Simulation summary

Task: estimate the DFT (r2SCAN) result for W substituting for Ru at the Σ3 (112)[1-10] symmetric tilt grain boundary in CsCl-type RuAl (substituting for Ru 1.3 Å from the boundary plane, one solute atom per 0.87 nm²) (remark: not checked against measurements; the host has moments that may be an artifact).
Answer: segregation energy relative to a substitutional site in bulk RuAl (negative = favorable segregation) -0.70 eV